Computed values

a free-standing (010) film of 6 cation layers cut from polar orthorhombic (Pca21) HfO2 (polar axis c, at -3% biaxial strain, bare) was studied in HSE06 on r²SCAN+rVV10 geometries (remark: not checked against measurements), where its E_surf (mean of both faces, relative to the equally strained crystal) equals 1.89 J/m^2, its energy with respect to strain-free monoclinic bulk (P21/c) equals 649.4 meV per cation, its energy of the equally strained parent crystal relative to the unstrained bulk monoclinic (P21/c) phase equals 162.9 meV per cation and its unsigned vacuum potential jump ΔV_vac between opposite faces equals 0.00 eV.